Computed values

At the HISS level, Ba₃SrO₄ (space group No. 65) shows an average volume per atom of 20.0 Å³/atom. According to DFT-LDA, B2 FeV has a total magnetic moment per atom of 0.35 μB/atom. In experiments on FeV (Pm-3m), the saturation moment per atom is 0.49 μB (CuZn type, 0 K, ordered state). At the HSE06 hybrid DFT level, BaLaCuSe₄ (space group No. 107) shows an E_f of -1.47 eV atom⁻¹. At the M06-SX level, CaNi₂Si (space group No. 166) shows an average DOS within approximately ±0.2 eV of the Fermi level of 0.345 states/eV per atom and an average Fermi velocity of 8.507 10⁵ m/s. According to r2SCAN-L, Mo4S3SeTe4 (space group P3m1) (remark: doubtful: it includes the strain energy of another functional's geometry) has an E_f of -0.53 eV atom⁻¹. According to DFT (PBEsol), KTlS (space group No. 156) has a static dielectric constant ε0 of 9.9. According to PET-OMAD-S (machine-learned potential), MoCuZn (space group No. 99) has an E_f of 0.11 eV atom⁻¹. At the MACE-MPA-0 (machine-learned potential) level, Ag₂PbCdCl₆ (space group No. 146) shows an E_f of -0.96 eV atom⁻¹. At the AM05 level, CdPb₂S₃ (space group No. 71) (remark: doubtful: it includes the strain energy of another functional's geometry) shows an E_f of -0.46 eV atom⁻¹. At the DFT (PBEsol) level, ZrW₂AlC₂ (space group No. 194) (in the ZrTa₂AlC₂ lattice) shows a phonon contribution to the basal-plane electrical resistivity at 300 K of 76.41 μΩ-cm, a 300 K lattice-scattering resistivity along c of 144.9 μΩ-cm, an electron-phonon interaction constant lambda of 0.843 and an electron mean free path (EMFP) at 300 K of 1.926 nm. According to PET-OMAD-S (machine-learned potential), CuAl₂Se₄ (space group No. 121) (remark: without LO-TO splitting) has a highest optical phonon frequency at Γ of 388 cm^-1. According to HSE06 hybrid DFT, kesterite Ag₂ZnSiS₄ (in the Ag₂ZnGeS₄ lattice) has a calculated minimum vertical band gap of 2.855 eV. As measured, unstrained Ag2ZnSiS4 (monoclinic, Pc) has a band gap of 3.28 eV (direct).